[LDA] AlInCdO4 (space group #74), +1.5% biaxial strain in the (001) plane: directionally averaged hole effective mass (harmonic mean) = 1.307 m_0
[WC] HfZrSn2Se8, sheet, on the lattice of HfZrSn2S8: directionally averaged hole effective mass (harmonic mean) = 0.239 m_0
[PBE] ordered LiTa0.5Nb0.5O3 (space group #148): directionally averaged hole effective mass (harmonic mean) = 1.850 m_0
[PBE] silica (SiO2) (space group #33), -1.5% biaxial strain in the (001) plane (remark: doubtful): directionally averaged hole effective mass (harmonic mean) = 3.945 m_0
[r2SCAN+rVV10] rock-salt cesium fluoride (space group #225), at 3 GPa: directionally averaged hole effective mass (harmonic mean) = 1.580 m_0
[r2SCAN+D3(BJ)] ordered Hf0.5Zr0.25Ti0.25O2 (space group #82), +2.4% biaxial strain in the (100) plane: directionally averaged hole effective mass (harmonic mean) = 2.036 m_0, E(ε) − E(0) = 10.20 meV atom⁻¹, mean in-plane normal stress in the tension-positive convention = 6.561 GPa
[PBE] ordered SnS0.5Se0.5, free-standing 2D crystal, on the lattice of Ge2SSe: directionally averaged hole effective mass (harmonic mean) = 0.178 m_0
[r2SCAN+rVV10] Ga5AlAs6 (space group R3): directionally averaged hole effective mass (harmonic mean) = 0.176 m_0
[PBEsol] sodium orthovanadate (Na3VO4) (space group #121), on the lattice of Ag3VO4 (remark: doubtful): directionally averaged hole effective mass (harmonic mean) = 5.257 m_0
[r2SCAN] spinel CdY2S4 (space group #227), +1% biaxial strain in the (001) plane: directionally averaged hole effective mass (harmonic mean) = 0.623 m_0, E(ε) − E(0) = 1.201 meV atom⁻¹, mean in-plane normal stress in the tension-positive convention = 0.754 GPa
[PBE] zinc telluride (ZnTe) (space group #186): directionally averaged hole effective mass (harmonic mean) = 0.212 m_0; vs lab value: ZnTe (phase not stated): hole mass = 0.6 m_e (300 K, zincblende and wurtzite not distinguished)
[r2SCAN] ordered NaTa0.5Nb0.5O3 (space group #225), +2% uniaxial strain along [110] (remark: doubtful): directionally averaged hole effective mass (harmonic mean) = 1.603 m_0
[PBEsol] Hf2LaKO6 (space group #121): directionally averaged hole effective mass (harmonic mean) = 1.224 m_0
[LDA+U] α-titanium nitride bromide, +1.5% biaxial strain in the (001) plane (remark: doubtful): directionally averaged hole effective mass (harmonic mean) = 0.342 m_0
[rev-vdW-DF2] ordered W0.25Mo0.75Se1.5Te0.5 (space group #156), -2% uniaxial strain along [1-100]: directionally averaged hole effective mass (harmonic mean) = 1.405 m_0, E(ε) − E(0) = 4.544 meV atom⁻¹, stress along the uniaxial loading direction (positive for tension) = -3.314 GPa
[revPBE] Au3AgO2 (space group #166), -1.5% biaxial strain in the (0001) plane: directionally averaged hole effective mass (harmonic mean) = 0.426 m_0, E(ε) − E(0) = 2.444 meV atom⁻¹, mean in-plane normal stress in the tension-positive convention = -1.358 GPa
[PBEsol] ordered MnHf0.5Ti0.5O3 (space group #146) (remark: doubtful): directionally averaged hole effective mass (harmonic mean) = 3.863 m_0
[PBE] GaHgSeTe (space group #5): directionally averaged hole effective mass (harmonic mean) = 0.602 m_0
[RPBE] SrPbTi2O6 (space group Fm-3m) (remark: doubtful): directionally averaged hole effective mass (harmonic mean) = 1.457 m_0
[LDA] AlGaInSb3 (space group #44) (remark: doubtful: the gap is so narrow that the bands may be inverted): directionally averaged hole effective mass (harmonic mean) = 0.058 m_0
[PBE+D4] Cs2LiSbI6 (space group Fm-3m), +1.5% biaxial strain in the (001) plane (remark: doubtful): directionally averaged hole effective mass (harmonic mean) = 0.871 m_0
[mBJ] ordered Na0.5Li0.5NbO3 (space group #146): directionally averaged hole effective mass (harmonic mean) = 3.342 m_0
[WC] cubic cesium antimonide: directionally averaged hole effective mass (harmonic mean) = 0.715 m_0
[r2SCAN] ordered Cd0.75Zn0.25Te0.5Se0.5 (space group #38): directionally averaged hole effective mass (harmonic mean) = 0.216 m_0